{"compound": "otherwise clean Si(001)-2×1, with its top layer of Ge", "system": "reaction SnH2* → Sn* + H2(g) (elimination from an adsorbed fragment; the group's H leaves with one of its own H atoms) bridging the two atoms of one dimer (Ge and Ge), 2.36 nm² cell", "method": "transition-state theory on rev-vdW-DF2//r²SCAN+rVV10", "remark": "not checked against measurements; the surface rearranged as it relaxed", "log10 of the rate constant of crossing the barrier in s⁻¹ (from the start of the path, 400 °C)": 7.4, "log10 of the rate constant of crossing the barrier in s⁻¹ (from the start of the path, 600 °C)": 8.7, "log10 of the rate constant of crossing the barrier in s⁻¹ (from the start of the path, 800 °C)": 9.5, "log10 of the rate constant of crossing the barrier in s⁻¹ (from the start of the path, 1000 °C)": 10.1}
{"compound": "otherwise H-terminated Si(001)-(2×1) with nonrebonded SB steps", "system": "reaction SiCl4(g) → SiCl3* + Cl* (dissociative adsorption) at two neighbouring atoms of a step's edge (bare Si and bare Si), 4.73 nm² cell", "method": "transition-state theory on HSE06-D3(BJ)//r²SCAN+rVV10", "remark": "r2SCAN+rVV10 missed its lab check on barriers; a spin crossing wasn't calculated", "log10 of the rate constant of crossing the barrier in s⁻¹ (from the adsorbed state, 800 °C)": 8.6, "log10 of the rate constant of crossing the barrier in s⁻¹ (from the adsorbed state, 1000 °C)": 9.2}
{"compound": "amorphous SiO2 with 4.1 × 10¹⁴ Si-CH3 groups/cm²", "system": "etch step (*O)3Si(CH3) + HF(g) + HF(g) → (*O)2SiF(CH3) + *OH + HF(g) (HF breaking the Si-O back bond, with a second HF as the proton's relay), at the Si that starts bonded to O at 1.61, O at 1.64, O at 1.66 and C at 1.84 Å, whose 1.66 Å bond breaks, 1.45 nm² cell", "method": "transition-state theory on r²SCAN+rVV10", "remark": "this method missed its lab check on barriers; may include the release of crowding strain; one patch of a glass that a learned potential made; one site of one small amorphous model", "log10 of the rate constant of crossing the barrier in s⁻¹ (from the adsorbed state, 25 °C)": -5.4, "log10 of the rate constant of crossing the barrier in s⁻¹ (from the adsorbed state, 250 °C)": 1.6, "log10 of the rate constant of crossing the barrier in s⁻¹ (from the adsorbed state, 600 °C)": 5.1}